| formula | symmetry | case | functional | remark | lowest optical phonon frequency at Γ (imaginary shown as negative) [cm^-1] |
|---|---|---|---|---|---|
| tetragonal PdRuTi4 | P4/mmm | -3% biaxial strain parallel to (001) | HSE06 hybrid DFT | - | 98.61 |
| monoclinic AsFCl2 | Cm | - | r2SCAN+D3(BJ) | doubtful: it relaxed to a cell whose proportions differ from the given one's by over 8% | 58.17 |
| tetragonal HgTl2SiSe4 | I-42m | -1.5% biaxial strain parallel to (100) | DFT (PBEsol) | - | 20.78 |
| tetragonal Zn3HfCd2 | P4/mmm | - | PET-OMAD-S (machine-learned potential) | - | 59.36 |
| tetragonal Ti2BiKO6 | P4mm | - | DFT (PBEsol) | - | 65.15 |
| tetragonal InAuRa2O4 | P4/mmm | (110) plane strained biaxially by +1.5%, remaining dimensions unchanged | DFT (PBEsol) | - | 50.24 |
| MoW3 | Immm | -2% biaxial strain in the (010) plane | EAM (force field) | - | 140.6 |
| orthorhombic SnZnCu2S2Te2 | Fmm2 | under 4 GPa | DFT (PBEsol) | - | 41.60 |
| tetragonal WO3 | P-42_1m | (100) plane strained biaxially by -2.25%, remaining dimensions unchanged | HSE06 hybrid DFT | - | -286.2 |
| monoclinic InGeS3 | C2/m | -3% biaxial strain parallel to (001) | r2SCAN+D3(BJ) | - | 27.42 |
| CdZn2WAs4 | I-42m | on the lattice of MgZn2WAs4 | r2SCAN meta-GGA | - | 46.48 |
| monoclinic Sr4GeTeI2 | P2/m | -3% uniaxial deformation along [100] | DFT (PBEsol) | - | 40.95 |